Computed values

| formula | space group | system | functional | remark | result |
|---|---|---|---|---|---|
| MgFePd₆ | P4/mmm | substitutional Ag on the Mg site, 1 in 4 | r2SCAN | - | average DOS within approximately ±0.4 eV of the Fermi level 0.759 states/eV per atom; spin polarization ratio near the Fermi energy -24.88 %; largest local spin magnetic moment μ_spin 3.549 μ_B |
| Pd3CuSe6 | R3 | Cl substituting for Se (site 1 of 2), 1 in 24 | r2SCAN+rVV10 | doubtful: it includes the strain energy of another functional's geometry | energy of substitution -0.45 eV |